Within r2SCAN molecular dynamics, one impact of a neutral 25 eV F atom on bare (100)-oriented TiN surface (incidence angle 0° from the normal, aimed 0.1 Å from the highest Ti, line passing an Ti (depth 0.2 Å) at 0.10 Å and an N (depth 2.2 Å) at 0.10 Å, 0 K, depths below the host's topmost atom, negative if above) (remark: one trajectory, not a mean) is found to have a depth of the projectile (at 27.9 fs) of -2.08 Å.
Within r2SCAN molecular dynamics, one impact of a neutral 50 eV Ar atom on bare (110) face of W (normal impact on a slab at 0 K, aimed 0.1 Å off center in the widest gap between top atoms, with top W atoms 1.57 and 1.73 Å off the incident axis, signed depth from the topmost host atom, negative outward) (remark: one trajectory, not a mean) is found to have a depth of the projectile (at 141.6 fs) of -4.49 Å.